| compound | symmetry | system | method | remark | result | experiment |
|---|---|---|---|---|---|---|
| RbGaF4 (100) surface | I-4m2, tetragonal | film 14.8 angstroms in thickness | GGA-PBE | - | conduction band minimum below the vacuum level 3.63 eV | - |
| ThBi2 (100) surface | P4/nmm, tetragonal | film 6.8 angstroms in thickness | GGA-PBEsol | - | electronic density of states near the Fermi level (within about 0.2 eV) 0.890 states/eV per atom | - |
| Ge3SSeTe | P3m1, trigonal | neutral tellurium-on-selenium antisite defect (Te_Se), supercell of 24 atoms | GGA-PBEsol | - | average outward movement of the atoms coordinating the defect site 0.077 Å; maximum host-atom displacement 0.113 Å | - |
| 1T-SnSe2 | P-3m1 | sheet, 1 layer | HSE | - | calculated energy gap 1.42 eV | bulk SnSe2 (P-3m1): band gap 1.0 eV |
| La5YTa2O14 | C2/m, monoclinic | - | WC | - | calculated energy gap 3.35 eV | - |
| SrCaF4 | P4/mmm | - | PBE+D3(BJ) | - | calculated minimum direct band gap 7.102 eV | - |
| orthorhombic ZnGeN2 (100) surface | - | film 13.6 angstroms in thickness | GGA-PBEsol | - | calculated minimum direct band gap 1.106 eV | bulk ZnGeN2 (Pna21): band gap 3.4 eV (direct) |
| CuPt-ordered InAlP2 | R3m | (11-20) surface, 8.1 Å film | optB88-vdW | - | conduction band minimum below the vacuum level 4.20 eV | - |
| Ga2Se3 (0001) surface | P6_122, hexagonal | film 9.6 angstroms in thickness | HSE06@PBE | - | calculated minimum direct band gap 2.098 eV | bulk Ga2Se3 (α, sphalerite, F-43m): smallest direct gap 2.1 eV |
| ZrPtSi | Pnma, orthorhombic | neutral silicon vacancy (V_Si), 24-atom simulation cell, with respect to the elemental phases | AM05 | doubtful: it includes the strain energy of another functional's geometry | E_form 3.60 eV | - |
| HfZr2CN2 | Immm | (010) surface, 6.9 Å film | WC | - | electronic density of states near the Fermi level (within about 0.2 eV) 0.231 states/eV per atom | - |
| Al4TaNb3O16 | Immm | - | GGA-PBE | doubtful: it includes the strain energy of another functional's geometry | formation enthalpy -2.77 eV atom⁻¹ | - |
| WMoO4 | Cm | sheet, 1 layer | LDA | - | ionisation energy 6.74 eV | - |
| In2Ga3Sc3N8 | Pm | - | SevenNet-l3i5 (machine-learned potential) | - | volume 13.8 Å³/atom | - |
| CaCl2 | Fm-3m, cubic | bromine substitutional on chlorine (Br_Cl), sublattice concentration 1/32 | HSE | - | calculated largest energy gap near the Fermi level 6.209 eV; calculated highest occupied to lowest unoccupied eigenvalue gap 6.209 eV | undoped CaCl2 (Pnnm): band gap 10.5 eV (single crystal, XPS and quantum yield) |
| NaOH | Pbcm | neutral O vacancy, 24-atom cell, from the pure elements | optB88-vdW | doubtful: it includes the strain energy of another functional's geometry | E_form 3.98 eV | - |